Within BLYP+U, a vanadium dopant on a Mo site in monoclinic Rb2MoO2S2 (No. 15) (1-in-4 replacement) is found to have a total spin moment per cell of 1.003 μB and a largest on-site spin moment of 0.291 μB.

Within PBEsol, Au substituting for Mg in orthorhombic MgGeN2 (Pna21) (1 in 8) (remark: doubtful: the moment doesn't fit the electron count, so bands are partly filled on this k-mesh) is found to have a total spin moment per cell of 0.852 μB and a largest on-site spin moment of 0.239 μB.

A Co dopant on a vanadium site (Co(V)) in monoclinic TiVCl6 (No. 12) (1-in-4 replacement) was studied in optPBE-vdW (remark: doubtful), where its total spin moment per cell equals 0.339 μB and its largest on-site spin moment equals 2.190 μB.

A Zn dopant on a Ga site (Zn(Ga)) in trigonal ordered In0.75Ga0.25Se (No. 156) (1-in-4 replacement) was studied in r²SCAN+D3(BJ) (remark: doubtful: the moment doesn't fit the electron count, so bands are partly filled on this k-mesh), where its total spin moment per cell equals 0.556 μB and its largest on-site spin moment equals 0.038 μB.

Within optB88-vdW, an Y dopant on a Ca site (Y(Ca)) in tetragonal CaWO4 (12.5% Y-doped) is found to have a total spin moment per cell of 1 μB and a largest on-site spin moment of 0.267 μB.

Within DD-r²SCANH, a neutral Cd vacancy defect (Vac(Cd)) (site 1 of 4) in monoclinic ordered CdSe0.25Te0.75 (No. 7) (supercell size: 32 atoms) (remark: doubtful) is found to have a total spin moment per cell of 2 μB.

A neutral P vacancy defect (Vac(P)) (next to 2 Al and 2 Ga) in rhombohedral Ga3Al4P7 (No. 146) (supercell size: 28 atoms) was studied in PBEsol, where its total spin moment per cell equals 0.937 μB and its largest on-site spin moment equals 0.099 μB.

Mo substituting for Mn in Mn3Al9Si (P63/mmc) (1 in 6) was studied in PBEsol (remark: doubtful: the moment doesn't fit the electron count, so bands are partly filled on this k-mesh), where its total spin moment per cell equals 1.271 μB and its largest on-site spin moment equals 0.705 μB.